When Au(111) on ScB2(10−11) (aluminium diboride structure) is calculated with r2SCAN+rVV10, the work of separation W_sep is 2.61 J/m^2, the min(W_sep, 2γ_metal) is 2.45 J/m^2 and the equilibrium interfacial distance d0 is 2.11 Å.
We ran r2SCAN+rVV10 on the hexagonal MoC(11-20)/fcc Co(111) interface and found that its work of separation W_sep is 4.22 J/m^2, its shortest interatomic distance across the interface is 1.97 Å and its junction contact potential is -0.90 eV.
We ran r2SCAN+rVV10 on the cubic ZnSe(100)/cubic KMgF3(100) interface and found that its work of separation W_sep is 0.63 J/m^2, its shortest interatomic distance across the interface is 2.07 Å and its interface dipole Δ is 0.39 eV.
We ran r2SCAN+rVV10 on the cubic Si(110)/tetragonal MgF2(110) interface and found that its work of separation W_sep is 0.75 J/m^2, its shortest interatomic distance across the interface is 1.81 Å and its interface dipole Δ is 0.50 eV.
When the cubic YNiBi(110)/trigonal MgCl2(0001) interface is calculated with r2SCAN+rVV10, the work of separation W_sep is 0.23 J/m^2, the shortest interatomic distance across the interface is 3.24 Å and the interface dipole Δ is 0.68 eV.
We ran r2SCAN+rVV10 on the CuZn(110)/wolframite-type ZnWO4(010) interface (remark: this method failed a lab check: a work of adhesion's change between two substrates) and found that its work of separation W_sep is 0.71 J/m^2, its min(W_sep, 2γ_metal) is 0.71 J/m^2 and its wetting angle is 124 deg.
When the C15 ZrW2(110)/rhombohedral BiFeO3(11-20) interface is calculated with r2SCAN+rVV10 (remark: this method failed a lab check: work of separation), the work of separation W_sep is 4.45 J/m^2.
We ran r2SCAN+rVV10 on the cubic AlP(110)/orthorhombic Sb2S3(100) interface and found that its work of separation W_sep is 0.46 J/m^2, its shortest interatomic distance across the interface is 2.38 Å and its interface dipole Δ is 0.69 eV.
When the antiperovskite K3AuO(110)/orthorhombic Au2O3(010) interface is calculated with r2SCAN+rVV10, the work of separation W_sep is 1.47 J/m^2, the shortest interatomic distance across the interface is 2.50 Å and the interface dipole Δ is -4.69 eV.
When Pm-3m PrMg(100) on C2221 BaNb2O6(021) is calculated with r2SCAN+rVV10 (remark: this method failed a lab check: work of separation), the work of separation W_sep is 1.35 J/m^2.
We ran r2SCAN+rVV10 on the tetragonal Mn2Au(001)/cubic Ta3Al2C(100) interface and found that its work of separation W_sep is 4.37 J/m^2, its shortest interatomic distance across the interface is 1.93 Å and its junction contact potential is -0.51 eV.
When the cubic LaMg2(110)/tetragonal AgInS2(101) interface is calculated with r2SCAN+rVV10 (remark: this method failed a lab check: work of separation), the work of separation W_sep is 2.29 J/m^2.
We ran r2SCAN+rVV10 on the cubic Ni3Ge(100)/monoclinic TaON(100) interface (remark: this method failed a lab check: work of separation) and found that its work of separation W_sep is 2.36 J/m^2.
When the tetragonal CuAlSe2(110)/tetragonal ZnSiAs2(110) interface is calculated with r2SCAN+rVV10, the ideal work of separation is 1.45 J/m^2, the shortest interatomic distance across the interface is 2.34 Å and the interface dipole Δ is -0.04 eV.
When the B2 HoRh(110)/orthorhombic YCuS2(100) interface is calculated with r2SCAN+rVV10 (remark: this method failed a lab check: work of separation), the work of separation W_sep is 1.25 J/m^2.
When the trigonal BaSb2O6(10-12)/orthorhombic SrBi2Ta2O9(100) interface is calculated with r2SCAN+rVV10, the work of separation W_sep is 1.25 J/m^2, the shortest interatomic distance across the interface is 2.02 Å and the interface dipole Δ is 2.10 eV.
We ran r2SCAN+rVV10 on the cubic Ge(110)/tetragonal CuGaSe2(110) interface and found that its ideal work of separation is 1.61 J/m^2, its shortest interatomic distance across the interface is 2.30 Å and its interface dipole Δ is 0.04 eV.
When the bcc Mo(110)/cubic La2Hf2O7(110) interface is calculated with r2SCAN+rVV10 (remark: this method failed a lab check: work of separation), the work of separation W_sep is 1.09 J/m^2.
When the tetragonal MgF2(110)/tetragonal AlInAs2(100) [zincblende (110)] interface is calculated with r2SCAN+rVV10, the work of separation W_sep is 0.43 J/m^2, the shortest interatomic distance across the interface is 1.83 Å and the interface dipole Δ is 0.24 eV.
We ran r2SCAN+rVV10 on the fcc Cu(111)/body-centered tetragonal In(101) interface and found that its work of separation W_sep is 2.06 J/m^2, its shortest interatomic distance across the interface is 2.57 Å and its junction contact potential is 0.96 eV.
We ran r2SCAN+rVV10 on the WC-type MoP(0001)/columbite MgNb2O6(100) interface (remark: this method failed a lab check: work of separation) and found that its work of separation W_sep is 1.54 J/m^2.
We ran r2SCAN+rVV10 on P42/mnm TiO2(110) on Cmcm YBO3(100) and found that its work of separation W_sep is 1.35 J/m^2, its shortest interatomic distance across the interface is 1.83 Å and its interface dipole Δ is 1.27 eV.
We ran r2SCAN+rVV10 on the orthorhombic SrCaSi(001)/orthorhombic SrCO3(100) interface and found that its work of separation W_sep is 1.16 J/m^2, its shortest interatomic distance across the interface is 2.35 Å and its interface dipole Δ is 0.22 eV.
When R-3m Sr2NBr(10-14) on F-43m GaSb(110) is calculated with r2SCAN+rVV10, the work of separation W_sep is 0.61 J/m^2, the shortest interatomic distance across the interface is 1.86 Å and the interface dipole Δ is -1.63 eV.